Computed values

We ran r2SCAN+rVV10 on Zr₂ZnN [Cmcm, No. 63] and found that its mass density is 7.03 g/cm^3, its cohesive energy per atom is 5.80 eV per atom and its density of states at the Fermi level is 0.48 per eV per atom.

When calcium titanosilicate [Cmme, No. 67] is calculated with r2SCAN, the mass density is 3.05 g/cm^3, the energy relative to the most stable decomposition products is 94 meV atom⁻¹ and the cohesive energy per atom is 6.43 eV per atom. In experiments on CaTiSiO5 (sphene (titanite), monoclinic, P21/c), the density is 3.5 g/cm³.

When strontium diiodide [R3̄, No. 148] is calculated with r2SCAN+rVV10, the mass density is 2.70 g/cm^3 and the cohesive energy per atom is 3.49 eV per atom. In experiments on SrI2 (Pbca), the density is 4.55 g/cm³ and the cohesive energy is 234.3 kcal/mol (298 K).

When Y₂MgGa₂ [P4/mbm, No. 127] is calculated with r2SCAN, the mass density is 4.86 g/cm^3, the energy relative to the most stable decomposition products is 18 meV atom⁻¹, the cohesive energy per atom is 3.76 eV per atom and the density of states at the Fermi level is 0.58 per eV per atom.

We ran r2SCAN+rVV10 on beryllium polyphosphate [P6₁, No. 169] and found that its mass density is 1.88 g/cm^3 and its cohesive energy per atom is 5.61 eV per atom.

When LiMo2O4 [C2/m] is calculated with r2SCAN+rVV10, the mass density is 6.06 g/cm^3 and the cohesive energy per atom is 5.69 eV per atom.

We ran r2SCAN on AuCd [P3̄, No. 147] and found that its mass density is 13.64 g/cm^3, its energy relative to the most stable decomposition products is -1 meV atom⁻¹, its cohesive energy per atom is 2.46 eV per atom and its density of states at the Fermi level is 0.21 per eV per atom. In experiments on AuCd (trigonal, P31m), the density is 14.02 g/cm³ (298 K, X-ray density, X-ray diffraction).

We ran r2SCAN on NaCuMg₃Se₄ [Pmm2, No. 25] and found that its mass density is 3.43 g/cm^3, its energy relative to the most stable decomposition products is 72 meV atom⁻¹ and its cohesive energy per atom is 3.41 eV per atom.